First-principles data

* Pt2Ni5Co2 (C2/m, No. 12): r²SCAN + spin-orbit coupling MAE/V 1.47 MJ/m³, magneto-crystalline anisotropy energy E_MCA 0.14 meV per magnetic atom, magnetic anisotropy field HK 4.0 T, magnetic hardness parameter κ 1.46, theoretical maximum energy product 174 kJ/m³, spin contribution to the magnetization 0.93 T
* Al3Mn4Ti (P4/mmm, No. 123): r²SCAN mean atoms-in-molecules (AIM) basin volume for Ti 10.8 Å³, mean atoms-in-molecules (AIM) basin volume for Mn 16.4 Å³, mean atoms-in-molecules (AIM) basin volume for Al 12.4 Å³
* Sc6C3P (P21/m, No. 11): r²SCAN EFG tensor eigenvalue Vzz for P -2.29 ×10²¹ V/m², P quadrupolar asymmetry parameter ηQ 0.35
* Zn14AgPd (P4/mmm, No. 123): r²SCAN CIE L* 92, a* -1, CIELAB b* 6, chroma C* 6
* iron uranate (Pca21, No. 29): HSE06 calculated band gap 1.54 eV
* C10H11ClCuN4O (P-1, No. 2): r²SCAN+rVV10 size of the O NMR quadrupolar coupling CQ 12.8 MHz, highest nuclear quadrupole resonance frequency of oxygen 3.54 MHz, EFG tensor eigenvalue Vzz for Cl 9.86 ×10²¹ V/m², Cl quadrupolar asymmetry parameter ηQ 0.35, size of the Cl NMR quadrupolar coupling CQ 19.5 MHz, highest nuclear quadrupole resonance frequency of chlorine 9.93 MHz
* sodium lutetium germanate (Pnma, No. 62): r²SCAN calculated band gap 4.25 eV
* Y6Co2Pd (Immm): r²SCAN nearest-neighbour spacing d(Co–Co) 2.13 Å, minimum Y–Co interatomic distance 2.73 Å, minimum Y–Pd interatomic distance 3.01 Å
* Cs2SnPoSe2 (C2/m): r²SCAN+rVV10 energy above the ground-state hull 11 meV/atom, cohesive energy 3.13 eV/atom, crystallographic density Dx 4.98 g/cm^3, E_form (SOC) -0.966 eV/atom
* AlSrP (Pnma, No. 62): r²SCAN average Bader charge of Sr 1.41 e, average Bader charge of Al 0.72 e, average Bader charge of P -2.13 e
* C10H16O5 (P-1, No. 2): r²SCAN+rVV10 electron effective mass for density of states calculations 4.4 m_e, effective conduction band density of states (300 K) 2.3e+20 cm^-3, CB1–CB2 separation 0.10 eV, effective hole mass 8.7 m_e, density of states effective mass of holes 5.9 m_e, VB effective density of states at 300 K 3.6e+20 cm^-3
* Cu3GeS4 (I-42m, No. 121): r²SCAN imaginary part of the dielectric constant due to interband transitions at 0.5 eV 16, imaginary part of the dielectric constant due to interband transitions at 0.75 eV 4.5, imaginary part of the dielectric constant due to interband transitions at 1 eV 2.3, imaginary part of the dielectric constant due to interband transitions at 1.25 eV 1.1, imaginary part of the dielectric constant due to interband transitions at 1.5 eV 0.77, imaginary part of the dielectric constant due to interband transitions at 2 eV 1.3
* GaLaBa (P4/nmm, No. 129): r²SCAN (remark: metallic, and in good metals electrons carry most of the heat) B/G ratio 1.89, longitudinal speed of sound 2.87 km/s, transverse sound velocity 1.60 km/s, Debye velocity 1.78 km/s, Debye temp. 160 K, minimum lattice contribution to the thermal conductivity 0.31 W/m-K
* Mn2CsP6O18 (P-1, No. 2): r²SCAN+U me* 7.00 m_e
* PtPdZr2 (Amm2, No. 38): r²SCAN resistivity–mean free path product along the worst axis 24.6 ×10⁻¹⁶ Ω m²
* Pd9Mg2Sc (P4/mmm, No. 123): r²SCAN 400–700 nm absorption cross section per volume of a sphere in water in the small-particle limit 15 μm²/μm³, 700–1350 nm absorption cross section per volume of a sphere in water in the small-particle limit 7.0 μm²/μm³